Calculated properties

TaMn2AlB4 (tantalum manganese aluminum boride) in No. 47 | MACE-MPA-0 (machine-learned potential) | G_Hill 139.4 GPa | E_VRH 345.5 GPa | Poisson's ratio (Voigt–Reuss–Hill average) 0.239 | polycrystalline P-wave velocity 7.088 km s⁻¹ | transverse acoustic velocity vT in polycrystalline form 4.149 km s⁻¹ | θD^el 652.4 K
TiIn2AlO6 (titanium indium aluminum oxide) in No. 146, (0001) biaxial strain, ε = -2% | DFT (PBEsol) | net magnetization 0.1 μB per atom
Yb2O2Te in No. 164, under an applied pressure of 3 GPa | r2SCAN meta-GGA (remark: 4f levels left out) | directionally averaged hole effective mass (harmonic mean) 0.344 m_e | G_Hill 73.35 GPa | E_VRH 184.8 GPa | elastic constant C11 210.7 GPa | elastic constant C12 86.55 GPa
HfTaTi2O8 (hafnium tantalum titanium oxide) in No. 12 | r2SCAN meta-GGA | mean density of states in a window of roughly ±0.4 eV centred on EF 0.240 states/eV per atom | degree of spin polarisation around EF 80.04 % | largest local spin magnetic moment μ_spin 0.431 μB
UCoSb in F-43m | DFT-LDA (remark: doubtful: the cell isn't fully relaxed) | atomic volume 19 A^3/atom
C6H18Br2N2Pd in No. 12 | r2SCAN+rVV10 (remark: doubtful) | me* 0.73 m_e
Pb2GeCl6 in No. 166 | rVV10 | enthalpy of formation -1.2 eV atom⁻¹
PuGe2 (plutonium germanide) in No. 191 | r2SCAN meta-GGA (remark: not the ground state; doubtful: the cell isn't fully relaxed) | incompressibility 56 GPa
Pb3Cd2Te5 (lead cadmium telluride) in No. 166 | HSE06 hybrid DFT | computed band gap Eg 0.4 eV
VCo2Si3 (vanadium cobalt silicide) in No. 160, +1% uniaxial strain parallel to [0001] | r2SCAN meta-GGA | atomic volume 13 A^3/atom
AgAl3Bi2Se2 (silver aluminum bismuth selenide) in No. 115, under an applied pressure of 2 GPa | DFT-LDA | atomic volume 26 A^3/atom
Rb2InBiCl6 (rubidium indium bismuth chloride) in No. 146, at the lattice parameters of K2InBiCl6 | mBJ | me* 0.61 m_e